Simulation summary

[r²SCAN+rVV10] MgCdSe2 [R3m] (remark: without LO-TO splitting): highest zone-center phonon = 286 cm⁻¹
[DFT (r2SCAN)] Y3VO7 [C222_1] (remark: has imaginary modes; without LO-TO splitting): highest zone-center phonon = 811 cm⁻¹